Computed values

At the DFT-r2SCAN level, monoclinic lithium tetrafluoroaurate (C2/c) shows a second-order elastic constant C<sub>11</sub> of 77.4 GPa, a second-order elastic constant C<sub>12</sub> of 21.7 GPa, a second-order elastic constant C<sub>13</sub> of 27.5 GPa, a second-order elastic constant C<sub>22</sub> of 28.7 GPa, a second-order elastic constant C<sub>23</sub> of 27.0 GPa and a second-order elastic constant C<sub>33</sub> of 69.3 GPa.

According to DFT-r2SCAN, monoclinic NbBiSe (C2/m) has a second-order elastic constant C<sub>44</sub> of 31.4 GPa, a second-order elastic constant C<sub>55</sub> of 34.1 GPa, a second-order elastic constant C<sub>66</sub> of 30.7 GPa, a second-order elastic constant C<sub>15</sub> of 2.0 GPa, a second-order elastic constant C<sub>25</sub> of 3.8 GPa and a second-order elastic constant C<sub>35</sub> of 9.4 GPa.

According to DFT-r2SCAN, tetragonal Al<sub>4</sub>Ga<sub>3</sub>MgCa<sub>2</sub> (P-4m2) has a second-order elastic constant C<sub>11</sub> of 93.9 GPa, a second-order elastic constant C<sub>12</sub> of 43.4 GPa, a second-order elastic constant C<sub>13</sub> of 30.0 GPa, a second-order elastic constant C<sub>33</sub> of 137 GPa, a second-order elastic constant C<sub>44</sub> of 41.6 GPa and a second-order elastic constant C<sub>66</sub> of 35.0 GPa.

According to r2SCAN+rVV10, monoclinic Dy<sub>2</sub>KCl<sub>7</sub> (P2<sub>1</sub>/c) has a second-order elastic constant C<sub>11</sub> of 51.4 GPa, a second-order elastic constant C<sub>12</sub> of 19.8 GPa, a second-order elastic constant C<sub>13</sub> of 8.8 GPa, a second-order elastic constant C<sub>22</sub> of 65.8 GPa, a second-order elastic constant C<sub>23</sub> of 16.7 GPa and a second-order elastic constant C<sub>33</sub> of 21.6 GPa.